(111) surface of silver carrying 3.5 Br per nm² on the terrace, etch step *AgBr + *Br → AgBr2(g) (the Ag is an adatom, and takes Br from the terrace), simulation cell with a 1.15 nm² cross-section parallel to the surface by rev-vdW-DF2//r²SCAN+rVV10 (remark: not checked against measurements; another form of the site takes a further ligand with no barrier) => activation barrier 0.03 eV, reverse barrier (from the adsorbed products) 0.06 eV
bare monoclinic ZrO2(-111), reaction Hf(NMe2)3* → Hf(NMe2)2* + NMe2* (further dissociation; following Hf(NMe2)4 → Hf(NMe2)3* + NMe2*; the grafted Hf is bonded to three O of the surface), 1.33 nm² cell by rev-vdW-DF2//r²SCAN+rVV10 (remark: not checked against measurements) => activation barrier 1.50 eV, reverse barrier 0.22 eV
amorphous Si3N4 with 4.3×10¹⁴ cm⁻² NH2 and 4.3×10¹⁴ cm⁻² NH, reaction N-H* + SiH(NMe2)3 → N-Si(NMe2)3* + H2 (SiH(NMe2)3 = tris(dimethylamino)silane), cell footprint 1.16 nm² by ωB97M-V//r²SCAN+rVV10 (remark: r2SCAN+rVV10 missed its lab check on barriers; its edge-sharing tetrahedra may be unusually reactive; one patch of a glass that a learned potential made; the adsorbed and transition states count from slightly different forms of the surface; the slab has a lower form) => activation barrier (from the adsorbed state) 2.00 eV
H-terminated Si(001)-(2×1) except at the reaction site, reaction Si3H8(g) → Si2H5* + SiH3* (dissociative adsorption) at neighbouring atoms of two dimers in one row (bare Ge and bare Ge), cell cross-section 2.36 nm² parallel to the surface by r²SCAN+rVV10 (remark: this method missed its lab check on barriers) => activation barrier (from the adsorbed state) 0.24 eV, transition-state energy (relative to the separated reactants) -0.30 eV, reverse barrier 2.09 eV, overall barrier (largest rise from any state to a later one) 0.24 eV
OH-terminated a-SiO2, 4.1 OH/nm², etch step (*O)SiF3 + HF(g) + NH3(g) → *OH + NH3(g) + SiF4(g) (HF breaking the last Si-O back bond, with NH3 as the proton's relay; once the site has reacted with 2 HF), bonded neighbors of one Si in the initial state: F (1.56 Å), F (1.57 Å), F (1.57 Å), O (1.60 Å), lateral cell area 1.45 nm² by RPBE//r²SCAN+rVV10 (remark: r2SCAN+rVV10 missed its lab check on barriers; one patch of a glass that a learned potential made; one site of one small amorphous model; the surface is metastable, as it has a lower form) => activation barrier (from an intermediate) 0.28 eV, transition-state energy (relative to the separated reactants) -0.40 eV, reverse barrier (from an intermediate) 0.44 eV, overall barrier (largest rise from any state to a later one, desorption included) 0.41 eV
amorphous MoO3 with 4.1 OH per nm² (a model of molybdenum's native oxide), carrying the product of Mo(CO)6 → Mo(CO)5* + CO, reaction Mo(CO)5* + H2 → Mo(CO)4(H2)* + CO, cell footprint 1.46 nm² by r²SCAN+rVV10 (remark: not checked against measurements; from a constrained structure, not a true saddle; one patch of a glass that a learned potential made; the precursor's own reaction is doubtful) => activation barrier (from the adsorbed state) 1.37 eV, transition-state energy (relative to the separated reactants) 1.24 eV
H/GaN(0001), reaction In(CH3)3(g) + H* → In(CH3)2* + CH4(g) (exchange with a surface group; the molecule's C atom bonds to the surface group's H atom, and the rest of the molecule stays on the surface) at a surface Ga atom, θ_H = 0.75 ML, cell area 1.05 nm² by r²SCAN+rVV10 (remark: not checked against measurements; other bonds change too) => activation barrier (from the start of the path) 2.51 eV, transition-state energy (relative to the separated reactants) 0.69 eV
TiN(100) (clean surface), reaction [C5H7O2]* + RuO4 → [C5H7O2]O2RuO2* at a full inhibitor layer of acetylacetone (enol) (bound by Hacac → C5H7O2* + ½ H2; 3.4 per nm²), cell footprint 1.78 nm² by rev-vdW-DF2//r²SCAN+rVV10 (remark: not checked against measurements; its electronic state is in doubt; the adsorbed precursor is ionized, so this holds only at about one per cell) => activation barrier (from the adsorbed state) 1.23 eV
amorphous Al2O3 with 7.2 OH per nm², etch step *Al + *OH + HCl(g) → *Al-Cl + H2O(g) (HCl turning OH into H2O), 1.11 nm² cell by r²SCAN+rVV10 (remark: not checked against measurements; a higher saddle may lie on the way; one patch of a glass that a learned potential made; the saddle covers only a later part of the step; the surface is metastable, as it has a lower form) => activation barrier (from the start of the path) 0.30 eV, transition-state energy (relative to the separated reactants) -0.53 eV, overall barrier (largest rise from any state to a later one, desorption included) 0.39 eV
bare Ge(001)-2×1 surface, reaction Ge2H6(g) → Ge2H5* + H* (dissociative adsorption) at the two atoms of one dimer (bare Ge and bare Ge), cell cross-section 2.56 nm² parallel to the surface by rev-vdW-DF2//r²SCAN+rVV10 (remark: r2SCAN+rVV10 missed its lab check on barriers) => activation barrier (from the adsorbed state) 0.62 eV, transition-state energy (relative to the separated reactants) 0.11 eV, reverse barrier 1.70 eV, overall barrier (largest rise from any state to a later one) 0.62 eV
Si(111) with a monolayer of H (one on each outermost Si atom), etch step (*Si)GeH2Cl → *SiH + GeHCl(g) (GeHCl leaving), computational cell spanning 1.15 nm² in the surface plane by RPBE//r²SCAN+rVV10 (remark: r2SCAN+rVV10 missed its lab check on barriers; a lower path may exist; the products lie above the transition state; the saddle covers only part of the step) => activation barrier 1.38 eV, overall barrier (largest rise from any state to a later one, desorption included) 1.38 eV
otherwise H-covered Si(001)-2×1, with one As atom just under the site, reaction SiHCl3(g) → SiHCl2* + Cl* (dissociative adsorption) at the two atoms of one dimer (bare Si and bare Si), 2.36 nm² cell by rev-vdW-DF2//r²SCAN+rVV10 (remark: r2SCAN+rVV10 missed its lab check on barriers) => activation barrier (from the adsorbed state) 0.28 eV, transition-state energy (relative to the separated reactants) -0.11 eV, reverse barrier 1.43 eV, overall barrier (largest rise from any state to a later one) 0.28 eV